First-principles data

Hf$_3$S$_3$Se$_2$Te [No. 146] was studied in rVV10, where its E$_f$ equals -1.39 eV atom⁻¹.
Within MS-PBEl, Ti$_4$CoNiAl$_5$ [No. 6] is found to have an E$_f$ of -0.44 eV atom⁻¹.
Within r2SCAN meta-GGA, PbIn$_2$O$_4$ [No. 227] is found to have an E$_f$ of -1.65 eV atom⁻¹.
GeGaF$_5$ [No. 15] was studied in DFT-LDA (remark: doubtful: it includes the strain energy of another functional's geometry), where its E$_f$ equals -2.56 eV atom⁻¹.
CoPtNi$_2$ [No. 119] was studied in r2SCAN meta-GGA, where its E$_f$ equals -0.09 eV atom⁻¹.
Within HSE06 hybrid DFT, Pb$_6$SnS$_7$ [No. 148] is found to have an E$_f$ of -0.54 eV atom⁻¹.
A two-dimensional crystal of ZnRe$_2$O$_8$ (zinc perrhenate) [No. 164] (1 layer) was studied in r²SCAN+D3(BJ), where its E$_f$ equals -1.59 eV atom⁻¹.
Ti3Pd3Ge2Si [P-62m] was studied in r2SCAN meta-GGA, where its E$_f$ equals -0.77 eV atom⁻¹.
Within PET-OMAD-S (machine-learned potential), Ba$_2$SrIn$_3$Sn$_3$H$_3$ [No. 146] is found to have an E$_f$ of -0.47 eV atom⁻¹.
Within HSE06 hybrid DFT, MgScNi [No. 123] (remark: doubtful: it includes the strain energy of another functional's geometry) is found to have an E$_f$ of -0.26 eV atom⁻¹.
Within DFT (PBEsol), InAl$_2$P$_3$ [No. 12] is found to have an E$_f$ of -0.23 eV atom⁻¹.
Hg4Po3Te [Pm-3m] was studied in SCAN (remark: doubtful: it includes the strain energy of another functional's geometry), where its E$_f$ equals 0.01 eV atom⁻¹.
Within r²SCAN+D3(BJ), Sn3GeS4Se2Te2 [Cm] is found to have an E$_f$ of -0.31 eV atom⁻¹.
Within HSE06+D3(BJ), a two-dimensional crystal of TaSn$_3$S$_6$Se$_2$ [No. 6] (1 layer) (remark: doubtful: it includes the strain energy of another functional's geometry) is found to have an E$_f$ of -0.55 eV atom⁻¹.
Within HSE06 hybrid DFT, CdInSbS [No. 160] (remark: doubtful: it includes the strain energy of another functional's geometry) is found to have an E$_f$ of -0.42 eV atom⁻¹.
Within r2SCAN meta-GGA, Ta4Ti2SnPb [C2] is found to have an E$_f$ of -0.02 eV atom⁻¹.
In5GaAs2Sb4 [C2] was studied in r2SCAN meta-GGA, where its E$_f$ equals -0.27 eV atom⁻¹.
Within r²SCAN+D3(BJ)-ATM, ZrCuAl [No. 189] is found to have an E$_f$ of -0.48 eV atom⁻¹.
WAgCu [No. 107] was studied in SCAN+rVV10 (remark: doubtful: it includes the strain energy of another functional's geometry), where its E$_f$ equals 0.45 eV atom⁻¹.
Within rMS-RPBEl, TiCrP [No. 189] is found to have an E$_f$ of -0.91 eV atom⁻¹.
In3Ga2AsSb4 [Imm2] was studied in DFT (PBEsol), where its E$_f$ equals -0.10 eV atom⁻¹.
Mg6ZnHg3S2Te8 [Cm] was studied in DFT (PBEsol), where its E$_f$ equals -0.59 eV atom⁻¹.
Cu4Al [I4/m] was studied in rev-vdW-DF2 (remark: doubtful: it includes the strain energy of another functional's geometry), where its E$_f$ equals -0.15 eV atom⁻¹.
Within DFT (PBEsol), Rh$_3$In [No. 139] is found to have an E$_f$ of -0.16 eV atom⁻¹.
TiPtSi$_2$ [No. 31] was studied in MS-B86bl (remark: doubtful: it includes the strain energy of another functional's geometry), where its E$_f$ equals -0.58 eV atom⁻¹.
Within WC, InGaAl2O6 [C2/c] (remark: doubtful: it includes the strain energy of another functional's geometry) is found to have an E$_f$ of -2.31 eV atom⁻¹.
Within DFT (PBEsol), Ni9Ga3B2C [P-3m1] is found to have an E$_f$ of -0.20 eV atom⁻¹.
Within N12, Ba$_2$Sr$_2$O$_3$ [No. 35] is found to have an E$_f$ of -2.04 eV atom⁻¹.
Within MACE-MPA-0 (machine-learned potential), PuPd$_2$Si$_2$ [No. 139] (remark: not the ground state) is found to have an E$_f$ of -0.78 eV atom⁻¹.
Within SevenNet-0+D3(BJ) (machine-learned potential), KAgCO$_3$ (silver potassium carbonate) [No. 73] is found to have an E$_f$ of -1.38 eV atom⁻¹.
Ca$_2$RhF$_8$ [No. 12] was studied in DFT-LDA (remark: doubtful: it includes the strain energy of another functional's geometry), where its E$_f$ equals -3.02 eV atom⁻¹.
Ca3LaGe2 [Pmc21] was studied in r²SCAN+D3(BJ)-ATM (remark: doubtful: it includes the strain energy of another functional's geometry), where its E$_f$ equals -0.70 eV atom⁻¹.